First-principles data

Co2PdNi (P-6m2) was studied in r2SCAN, where its compression modulus equals 211 GPa. Cd6Se4TeS (C222) was studied in r2SCAN, where its compression modulus equals 51 GPa. Bi4TeSe5 (Cm) was studied in r2SCAN+D3(BJ), where its compression modulus equals 31 GPa. Within EAM (force field), Co2Ni3Pd3 (P2/m) is found to have a compression modulus of 160 GPa.